First-principles data

[HSE] 4H-silicon carbide (P63mc), Mo-on-Si substitution, 4H polytype, charge -1, spin 3/2, on the quasi-cubic site of Si, about Cs symmetry, nucleus: Mo with 4 C at 2.05 to 2.09 Å, part of the defect and with the most spin (remark: not checked against measurements): quadrupole coupling constant e²qQ/h of ⁹⁵Mo = 7.59 MHz, quadrupole asymmetry parameter = 0.39